Q: What does r2SCAN ΔSCF on r2SCAN+rVV10 geometries give for a Hf atom (in Br2HHfO; bonded to O and 2 Br, and to 3 O of the surface) of the adsorbed product of the step O-HfBr3* + H2O → O-HfBr2(OH)* + HBr (earlier: HfBr4 binds at O-H and loses Br as HBr) on HfO2(-111) (monoclinic, hydroxylated, 2.3 terminal OH nm⁻² + 2.3 bridging OH nm⁻²) (surface coverage 0.76 nm⁻²) (remark: its lab check passed, but had no case like this; the product may have lower forms; less sure for a transition metal in a compound)?
A: The core-level Hf 4f7/2 binding-energy shift (relative to the substrate's own line) is 0.40 eV and the final-state (screening) part of the Hf 4f7/2 shift (relative to the substrate's own line) is 0.12 eV.